Computed values

Mg2Ir3Si (space group R-3m, No. 166) by DFT-r2SCAN => EFG Vzz (Ir) -29.9 ×10²¹ V/m², Ir quadrupolar asymmetry parameter ηQ 0.03
Sr7Ni (space group C2/c, No. 15) by DFT-r2SCAN => EFG Vzz (Ni) -0.52 ×10²¹ V/m², Ni quadrupolar asymmetry parameter ηQ 0.46, magnitude of the Ni quadrupole coupling constant 2.05 MHz, highest zero-field quadrupole resonance frequency of the Ni nuclei 1.06 MHz
KCdIrCl6 (space group P312) by r²SCAN+rVV10 => EFG Vzz (Ir) 0.74 ×10²¹ V/m², Ir quadrupolar asymmetry parameter ηQ 0.00, magnitude of the Ir quadrupole coupling constant 14.7 MHz, highest zero-field quadrupole resonance frequency of the Ir nuclei 7.34 MHz
HgAl2Te3S (space group P1, No. 1) by r²SCAN+rVV10 => EFG Vzz (Hg) 16.1 ×10²¹ V/m², Hg quadrupolar asymmetry parameter ηQ 0.45, magnitude of the Hg quadrupole coupling constant 150 MHz, highest zero-field quadrupole resonance frequency of the Hg nuclei 77.6 MHz
Ta5VIr2 (space group P-4m2, No. 115) by DFT-r2SCAN => EFG Vzz (Ir) 5.09 ×10²¹ V/m², Ir quadrupolar asymmetry parameter ηQ 0.11
Ba6RuAg (space group P-31c, No. 163) by DFT-r2SCAN => EFG Vzz (Ba) -5.43 ×10²¹ V/m², Ba quadrupolar asymmetry parameter ηQ 0.09, magnitude of the Ba quadrupole coupling constant 31.0 MHz, highest zero-field quadrupole resonance frequency of the Ba nuclei 15.5 MHz, EFG Vzz (Ru) 0.13 ×10²¹ V/m², Ru quadrupolar asymmetry parameter ηQ 0.00
Au6Sn12Ge (space group R-3, No. 148) by DFT-r2SCAN => EFG Vzz (Au) -2.21 ×10²¹ V/m², Au quadrupolar asymmetry parameter ηQ 0.64, magnitude of the Au quadrupole coupling constant 29.2 MHz, highest zero-field quadrupole resonance frequency of the Au nuclei 15.6 MHz, EFG Vzz (Ge) 0.44 ×10²¹ V/m²
CaRuIrP2 (space group P3221, No. 154) by DFT-r2SCAN => EFG Vzz (Ir) 7.11 ×10²¹ V/m², Ir quadrupolar asymmetry parameter ηQ 0.12, magnitude of the Ir quadrupole coupling constant 140 MHz, highest zero-field quadrupole resonance frequency of the Ir nuclei 70.4 MHz
Cs2NaIrF6 (space group R-3m, No. 166) by DFT-r2SCAN => EFG Vzz (Na) -0.011 ×10²¹ V/m², magnitude of the Na quadrupole coupling constant 0.029 MHz, highest zero-field quadrupole resonance frequency of the Na nuclei 0.014 MHz
SrPtSi3 (space group I4mm, No. 107) by DFT-r2SCAN => EFG Vzz (Pt) -7.67 ×10²¹ V/m², Pt quadrupolar asymmetry parameter ηQ 0.00
Mg3IrCu2 (space group P-3m1, No. 164) by DFT-r2SCAN => EFG Vzz (Ir) -2.87 ×10²¹ V/m², Ir quadrupolar asymmetry parameter ηQ 0.00, magnitude of the Ir quadrupole coupling constant 56.7 MHz, highest zero-field quadrupole resonance frequency of the Ir nuclei 28.3 MHz
LaPdAu (space group Cmcm, No. 63) by DFT-r2SCAN => EFG Vzz (Au) -13.9 ×10²¹ V/m², Au quadrupolar asymmetry parameter ηQ 0.12, magnitude of the Au quadrupole coupling constant 184 MHz, highest zero-field quadrupole resonance frequency of the Au nuclei 92.0 MHz
Na3Ca2OsO6 (space group C2/m, No. 12) by DFT-r2SCAN => EFG Vzz (Os) -3.82 ×10²¹ V/m², Os quadrupolar asymmetry parameter ηQ 0.07
CaMgAu (space group Pnma, No. 62) by DFT-r2SCAN => EFG Vzz (Au) -14.0 ×10²¹ V/m², Au quadrupolar asymmetry parameter ηQ 0.83, magnitude of the Au quadrupole coupling constant 185 MHz, highest zero-field quadrupole resonance frequency of the Au nuclei 102 MHz
Pd2AuBi2 (space group C2/m) by DFT-r2SCAN => EFG Vzz (Au) 18.5 ×10²¹ V/m², Au quadrupolar asymmetry parameter ηQ 0.89, magnitude of the Au quadrupole coupling constant 245 MHz, highest zero-field quadrupole resonance frequency of the Au nuclei 138 MHz
Pd12Cu5Au (space group C2/m) by DFT-r2SCAN => EFG Vzz (Au) -4.63 ×10²¹ V/m², Au quadrupolar asymmetry parameter ηQ 0.32, magnitude of the Au quadrupole coupling constant 61.2 MHz, highest zero-field quadrupole resonance frequency of the Au nuclei 31.1 MHz
Zr2Ir2Al (space group Immm, No. 71) by DFT-r2SCAN => EFG Vzz (Ir) 23.7 ×10²¹ V/m², Ir quadrupolar asymmetry parameter ηQ 0.95
Mn3IrSi (space group P213, No. 198) by DFT-r2SCAN => EFG Vzz (Ir) 7.51 ×10²¹ V/m², Ir quadrupolar asymmetry parameter ηQ 0.50
Sr3Pd8Pt (space group R-3m, No. 166) by DFT-r2SCAN => EFG Vzz (Pt) -22.8 ×10²¹ V/m², Pt quadrupolar asymmetry parameter ηQ 0.00
NaAu(NO3)4 (space group P21/c) by DFT-r2SCAN => EFG Vzz (Au) 8.11 ×10²¹ V/m², Au quadrupolar asymmetry parameter ηQ 0.36
Y2Ni3IrGa4 (space group P-4m2, No. 115) by DFT-r2SCAN => EFG Vzz (Ir) 6.43 ×10²¹ V/m², Ir quadrupolar asymmetry parameter ηQ 0.00, magnitude of the Ir quadrupole coupling constant 127 MHz, highest zero-field quadrupole resonance frequency of the Ir nuclei 63.4 MHz
Sr2PtGa (space group R3m, No. 160) by r²SCAN+rVV10 => EFG Vzz (Pt) 26.0 ×10²¹ V/m², Pt quadrupolar asymmetry parameter ηQ 0.00
Ni2IrSi (space group P4/mmm, No. 123) by DFT-r2SCAN => EFG Vzz (Ni) 2.05 ×10²¹ V/m², EFG Vzz (Ir) -22.6 ×10²¹ V/m², Ir quadrupolar asymmetry parameter ηQ 0.00
Hf4AuSb (space group C2/m, No. 12) by DFT-r2SCAN => EFG Vzz (Au) -24.5 ×10²¹ V/m², Au quadrupolar asymmetry parameter ηQ 0.93, magnitude of the Au quadrupole coupling constant 324 MHz, highest zero-field quadrupole resonance frequency of the Au nuclei 184 MHz
Mn6CoIr (space group Amm2, No. 38) by DFT-r2SCAN => EFG Vzz (Ir) 9.54 ×10²¹ V/m², Ir quadrupolar asymmetry parameter ηQ 0.01
U4RuPt (space group P1, No. 1) by DFT-r2SCAN => EFG Vzz (Pt) 18.1 ×10²¹ V/m², Pt quadrupolar asymmetry parameter ηQ 0.46
Ca2Ni4IrSb3 (space group P-4m2, No. 115) by DFT-r2SCAN => EFG Vzz (Ir) 2.68 ×10²¹ V/m², Ir quadrupolar asymmetry parameter ηQ 0.00
LaPt4Bi12 (space group Im-3) by r²SCAN+rVV10 => EFG Vzz (Pt) 2.45 ×10²¹ V/m², Pt quadrupolar asymmetry parameter ηQ 0.00
Ag9Au4Zn11 (space group Cmmm, No. 65) by DFT-r2SCAN => EFG Vzz (Au) 5.15 ×10²¹ V/m², Au quadrupolar asymmetry parameter ηQ 0.48, magnitude of the Au quadrupole coupling constant 68.2 MHz, highest zero-field quadrupole resonance frequency of the Au nuclei 35.4 MHz
ordered Mg0.25Hg0.75S (space group P-43m, No. 215) by r²SCAN+rVV10 => EFG Vzz (Hg) 3.94 ×10²¹ V/m², Hg quadrupolar asymmetry parameter ηQ 0.00, magnitude of the Hg quadrupole coupling constant 36.8 MHz, highest zero-field quadrupole resonance frequency of the Hg nuclei 18.4 MHz
Ba4Ir (space group I41/amd, No. 141) by DFT-r2SCAN => EFG Vzz (Ba) 4.17 ×10²¹ V/m², Ba quadrupolar asymmetry parameter ηQ 0.84, magnitude of the Ba quadrupole coupling constant 23.8 MHz, highest zero-field quadrupole resonance frequency of the Ba nuclei 13.2 MHz, EFG Vzz (Ir) -20.8 ×10²¹ V/m², Ir quadrupolar asymmetry parameter ηQ 0.00
Tb2Au2In (space group P4/mbm, No. 127) by DFT-r2SCAN => EFG Vzz (Au) 21.4 ×10²¹ V/m², Au quadrupolar asymmetry parameter ηQ 0.53, magnitude of the Au quadrupole coupling constant 283 MHz, highest zero-field quadrupole resonance frequency of the Au nuclei 148 MHz